Computed values

crystal & space group & system & method & remark & surface energy σ [J m⁻²] \\
\hline
(112)-oriented Cu₄Te₄Ti surface & I4̄2m, no. 121 & - & DFT-r2SCAN & - & 0.45 \\
(101̄)-oriented GaS₂Tb₃ surface & C2/m, no. 12 & - & DFT-r2SCAN & - & 0.79 \\
chalcopyrite BeSnAs2 & I-42d & (102) surface & DFT-r2SCAN & - & 0.87 \\
(101)-oriented C₂MoY surface & Pnma, no. 62 & - & DFT-PBEsol & - & 1.78 \\
(010)-oriented HfN₅Zr₅ surface & C2/m, no. 12 & - & DFT-PBEsol & - & 1.72 \\
(110)-oriented AgAlS₄Sn surface & P4₃22, no. 95 & - & DFT-r2SCAN & - & 0.46 \\
Rh5Pt2 & C2/m & (112) surface & DFT-r2SCAN & - & 2.08 \\
(101̄1)-oriented Al₃Hf₂Zn surface & R3̄m, no. 166 & - & DFT-r2SCAN & - & 1.80 \\
(100)-oriented NiS₄Zr₂ surface & Cm, no. 8 & NM calculation & DFT-r2SCAN & may be polar & 0.29 \\
(112̄3)-oriented Hf₆NZr₃ surface & P6₃/mcm, no. 193 & - & DFT-r2SCAN & - & 1.96 \\
Sm5Ir3 & P4/ncc & (321) surface & DFT-r2SCAN & - & 1.13 \\
(001)-oriented AuHfNi surface & I4mm, no. 107 & NM calculation & DFT-r2SCAN & - & 2.07 \\